Calculated properties

reaction PhEt* + O* → cyclo[C(CHCH3)CHCHCHCHCH]* + OH* on Ru(10-11), PhEt: ethylbenzene | RPBE//rev-vdW-DF2 (remark: not checked against measurements) | reaction energy with each species adsorbed separately: 0.09 eV
LaCl3(10-10), reaction La* + Cl* + Hacac(g) → La(acac)* + HCl(g) at a top La atom (originally bonded to 8 Cl), 1.96 nm² cell | ωB97M-V//r²SCAN+rVV10 (remark: not checked against measurements) | reaction energy of the ligand's uptake: -0.31 eV
gaseous TaOBr⁻, doublet, anion of: bromooxotantalum | ωB97X-D3(BJ) | zero-point energy E_ZP: 0.079 eV
Ge in Fd-3m, As on Ge's site at the intrinsic stacking fault on (111), charge +1, relative to its site in the bulk | HSE06 on r²SCAN geometries (VASP) (remark: not checked against measurements) | segregation energy in a hexagonally stacked layer 0.4 Å from the fault centre: -0.026 eV | segregation energy in a hexagonally stacked layer 2.9 Å from the fault centre: -0.012 eV
perovskite modification of LaScO3, (111) film at +2% biaxial strain, space group P21/c, pseudocubic axes a ≤ b ≤ c | r²SCAN+rVV10 (remark: not checked against measurements) | lattice parameter a: 4.062 Å | b: 4.062 Å | c lattice parameter: 4.090 Å | volume per formula unit: 67.41 Å^3 | mean bridging-anion bond angle between neighbouring octahedra: 148.4 deg | largest absolute difference between a cell angle and 90°: 1.7 deg
gaseous (CH3)2CCHO | ωB97M-V//ωB97X-D3(BJ) (remark: not checked against measurements) | ionization energy (adiabatic): 8.16 eV
HfO2 (Pca2₁) doped with Sn at 6.25% of the cation sublattice, (111) film at -2% biaxial strain, one quasi-random Hf30Sn2O64 cell | r²SCAN+rVV10 | calculated density: 10.626 g/cm3 | effective polar phonon frequency ω_eff: 326 cm-1
reaction cyclo[CH2CH2CH2CH2CH]* → cyclo[CH2CH2CH2CHCH]* + H* on Si-terminated HfSi(210) (axes b < c < a) | rev-vdW-DF2 (remark: this method missed its lab check) | activation energy from the adsorbed reactant: 0.37 eV